Relaxed structures from a DFT study of interstitial P in Mg3CdTe4 (P-43m)

They can include metastable forms and reference structures, such as a clean host or a free molecule. Learned potentials proposed many of the starting structures, and made any amorphous part.

A periodic cell (Cd6Mg18PTe24, charge -3), relaxed in DD-RSH-CAM with forces of up to 0.10 eV/Å left:
49
Lattice="6.4584 -6.4584 6.4584 6.4584 -6.4584 -6.4584 6.4584 12.9167 0" pbc="T T T"
Te 7.736 -5.177 -5.129
Te 11.189 4.664 -4.915
Te 8.239 1.477 -4.569
Mg 9.874 6.532 -3.305
Mg 7.056 -3.247 -3.153
P 9.694 -3.234 -3.201
Mg 12.324 -3.212 -3.155
Mg 12.914 3.23 -3.205
Mg 9.642 -5.878 -3.139
Mg 9.728 -0.587 -3.143
Te 8.215 4.847 -1.82
Te 8.13 -8.001 -1.67
Te 4.976 -4.735 -1.66
Te 14.401 -1.723 -1.668
Te 11.248 1.546 -1.667
Te 4.674 1.807 -1.517
Te 11.613 -5.176 -1.221
Te 7.769 -1.292 -1.22
Mg 9.697 -3.228 -0.517
Cd 6.694 6.728 -0.337
Mg 9.776 -9.6 -0.044
Cd 6.495 -6.423 0.032
Mg 15.967 -3.396 -0.025
Mg 3.406 -3.062 -0.025
Cd 12.886 -0.032 0.03
Mg 9.601 3.143 -0.046
Cd 13.185 -6.784 0.331
Cd 6.195 0.315 0.328
Mg 3.228 3.231 0.609
Te 5.174 5.183 1.329
Te 11.202 4.835 1.55
Te 8.177 8.26 1.534
Te 8.185 -4.736 1.566
Te 11.194 -1.716 1.568
Te 14.627 1.632 1.551
Te 11.38 -8.302 1.862
Te 4.684 -1.482 1.887
Te 7.999 1.842 1.86
Mg 12.917 3.238 3.043
Mg 9.497 6.394 3.149
Mg 9.789 -6.382 3.193
Mg 12.87 -3.282 3.219
Mg 6.502 -3.183 3.219
Mg 9.588 -0.072 3.198
Te 11.232 1.723 4.633
Te 14.606 4.749 4.636
Te 11.158 8.066 4.644
Te 8.242 -1.814 4.939
Cd 12.68 6.188 6.129

A periodic cell (Cd6Mg18PTe24, net moment 1 μB), relaxed in DD-RSH-CAM with forces of up to 0.11 eV/Å left:
49
Lattice="6.4584 -6.4584 6.4584 6.4584 -6.4584 -6.4584 6.4584 12.9167 0" pbc="T T T"
Te 11.177 4.684 -4.897
Te 8.989 -3.905 -4.668
P 7.336 -5.613 -4.348
Mg 12.786 -3.267 -3.272
Mg 9.643 -0.113 -3.266
Mg 9.683 6.371 -3.287
Mg 6.405 -3.437 -3.151
Mg 12.8 3.172 -3.235
Mg 9.468 -6.529 -3.125
Te 4.878 1.559 -1.811
Te 14.471 -1.708 -1.684
Te 11.191 1.551 -1.653
Te 8.062 4.777 -1.707
Te 11.219 -4.916 -1.621
Te 8.005 -1.692 -1.623
Te 11.136 8.018 -1.566
Te 14.461 4.652 -1.547
Mg 3.561 3.578 -0.527
Mg 16.072 -3.329 -0.09
Mg 9.636 3.206 -0.053
Cd 6.602 6.598 -0.118
Cd 12.868 -6.559 -0.005
Mg 9.638 -3.279 -0.026
Cd 6.404 -0.018 0.003
Cd 12.88 -0.046 -0.037
Mg 16.141 3.107 0.016
Cd 12.849 6.392 -0.012
Mg 9.635 9.732 0.013
Te 4.957 4.971 1.508
Te 11.304 -8.248 1.642
Te 8.041 -4.875 1.598
Te 14.548 -4.937 1.568
Te 11.24 -1.684 1.595
Te 14.518 1.55 1.628
Te 8.012 1.673 1.58
Te 11.206 4.769 1.621
Te 4.707 -1.572 1.658
Te 8.102 8.142 1.671
Mg 9.673 -6.533 3.125
Mg 6.373 -3.26 3.134
Mg 12.956 -3.277 3.095
Mg 9.652 0.041 3.085
Mg 12.895 3.205 3.164
Mg 9.628 6.399 3.217
Te 8.014 -1.575 4.624
Te 11.259 1.607 4.729
Te 14.533 4.797 4.755
Te 11.257 8.043 4.767
Cd 12.861 6.379 6.389

A periodic cell (Cd6Mg18PTe24, charge +5), relaxed in DD-RSH-CAM with forces of up to 0.11 eV/Å left:
49
Lattice="6.4584 -6.4584 6.4584 6.4584 -6.4584 -6.4584 6.4584 12.9167 0" pbc="T T T"
Te 11.447 4.714 -4.78
Te 8.14 1.685 -4.716
Te 8.04 -4.652 -4.628
Mg 9.82 0.016 -3.353
Mg 9.68 6.252 -3.42
P 6.615 -3.221 -3.176
Mg 13.073 3.093 -3.21
Mg 9.818 -6.464 -3.059
Te 5.103 -4.656 -1.782
Te 11.402 -4.765 -1.666
Te 8.003 -1.759 -1.736
Te 11.334 1.592 -1.673
Te 8.221 -8.154 -1.623
Te 14.704 -1.689 -1.626
Te 8.162 4.877 -1.649
Te 4.855 1.763 -1.548
Cd 13.31 -6.168 -0.232
Cd 12.827 -0.233 -0.216
Mg 16.221 3.024 -0.172
Mg 9.713 3.186 -0.115
Mg 9.82 -3.332 0.018
Cd 6.412 0.108 0.045
Mg 3.342 3.446 0.043
Cd 6.503 6.468 -0.024
Mg 16.222 -3.268 0.053
Cd 19.194 0.1 0.128
Mg 3.214 -3.06 0.18
Cd 13.19 6.177 0.229
Te 8.213 1.58 1.55
Te 8.174 -4.833 1.62
Te 11.282 -1.646 1.602
Te 14.562 1.643 1.618
Te 11.228 4.806 1.556
Te 8.217 8.051 1.572
Te 4.865 -1.543 1.675
Te 4.982 4.822 1.688
Te 11.59 -8.266 1.847
Mg 6.545 -3.175 3.177
Mg 12.939 -3.134 3.24
Mg 9.746 -0.007 3.202
Mg 6.66 3.207 3.17
Mg 12.699 3.206 3.217
Mg 16.039 3.227 3.233
Mg 9.724 6.428 3.211
Mg 9.686 -6.234 3.43
Te 4.967 -4.858 4.702
Te 8.072 -8.068 4.818
Te 8.162 -1.657 4.795
Te 11.272 1.587 4.856

A periodic cell (Cd6Mg18PTe24, charge +2, atomic moments summing to 0.5 μB), relaxed in r2SCAN+rVV10:
49
Lattice="6.4584 -6.4584 6.4584 6.4584 -6.4584 -6.4584 6.4584 12.9167 0" pbc="T T T"
Te 8.074 -4.875 -4.828
Te 8.094 1.643 -4.813
Te 11.284 4.813 -4.776
P 9.348 -2.945 -3.511
Mg 9.734 -6.539 -3.157
Mg 6.288 -3.236 -3.217
Mg 9.722 0.122 -3.23
Mg 12.932 3.222 -3.204
Mg 9.676 6.463 -3.221
Te 11.259 -11.23 -1.656
Te 4.825 1.633 -1.693
Te 11.338 -4.857 -1.613
Te 1.664 -1.651 -1.616
Te 8.078 -1.634 -1.581
Te 14.584 -1.622 -1.61
Te 11.317 1.633 -1.602
Te 8.111 4.796 -1.62
Te 14.546 4.812 -1.615
Te 11.271 8.054 -1.592
Cd 6.591 6.617 -0.158
Mg 3.239 3.245 -0.122
Cd 12.965 -6.489 0.045
Mg 16.147 -3.219 0.027
Cd 12.951 -0.006 0.019
Mg 9.74 3.247 0.008
Mg 16.115 3.217 0.025
Cd 12.924 6.43 0.022
Mg 9.677 9.654 0.02
Mg 9.759 -3.291 0.072
Cd 6.269 0.194 0.194
Te 11.262 -8.081 1.619
Te 8.097 -4.839 1.629
Te 4.83 -1.68 1.65
Te 11.304 -1.632 1.634
Te 8.157 1.628 1.633
Te 4.898 4.833 1.612
Te 14.553 1.627 1.66
Te 11.298 4.825 1.659
Te 8.089 8.086 1.668
Mg 9.659 -6.476 3.214
Mg 6.507 -3.249 3.227
Mg 12.939 -3.199 3.218
Mg 9.719 -0.029 3.234
Mg 12.922 3.222 3.229
Mg 9.7 6.445 3.228
Mg 6.558 3.198 3.285
Te 8.089 -1.621 4.812
Te 11.244 1.658 4.818
Cd 12.691 6.278 6.255

A periodic cell (Cd6Mg18PTe24, charge +2, atomic moments summing to 0.5 μB), relaxed in r2SCAN+rVV10:
49
Lattice="6.4584 -6.4584 6.4584 6.4584 -6.4584 -6.4584 6.4584 12.9167 0" pbc="T T T"
Cd 12.875 6.485 -6.417
Te 8.11 -4.835 -4.838
Te 11.28 -1.627 -4.797
Te 8.09 1.652 -4.777
Te 11.28 4.821 -4.813
P 3.575 -3.518 -3.511
Mg 9.717 -6.438 -3.246
Mg 6.625 -3.22 -3.217
Mg 12.91 -3.223 -3.227
Mg 9.698 -0.002 -3.223
Mg 6.438 3.239 -3.203
Mg 12.891 3.198 -3.243
Mg 9.651 6.338 -3.226
Te 8.091 -8.092 -1.701
Te 4.842 -4.828 -1.576
Te 11.253 -4.809 -1.612
Te 14.589 -1.66 -1.64
Te 8.107 -1.598 -1.595
Te 4.828 1.645 -1.612
Te 11.265 1.661 -1.618
Te 8.056 4.825 -1.6
Cd 13.146 -6.28 -0.202
Cd 12.787 -0.159 -0.156
Mg 16.131 3.216 -0.124
Mg 9.697 -3.197 0.021
Mg 16.147 -3.239 0.026
Cd 6.455 0.026 0.021
Mg 3.259 3.241 0.027
Mg 9.635 3.212 0.008
Cd 6.427 6.464 0.023
Mg 9.616 9.748 0.07
Cd 13.112 6.257 0.197
Te 11.297 -8.041 1.625
Te 4.818 -1.619 1.627
Te 14.476 1.628 1.612
Te 11.216 4.833 1.633
Te 8.074 8.09 1.637
Te 8.086 -4.778 1.652
Te 11.281 -1.624 1.667
Te 8.075 1.637 1.658
Mg 6.407 -3.209 3.227
Mg 9.673 0.016 3.228
Mg 9.657 6.488 3.238
Mg 9.644 -6.375 3.298
Mg 12.815 3.262 3.282
Te 8.117 -1.689 4.801
Te 11.255 1.62 4.849
Te 14.501 4.856 4.838
Te 11.287 8.079 4.817
